| Crystal | Space group | Theory | Softest optical mode frequency at q = 0 (negative if unstable) [cm-1] |
|---|---|---|---|
| Sn7C | Pm | MACE-MPA-0 (machine-learned potential) | 35.83 |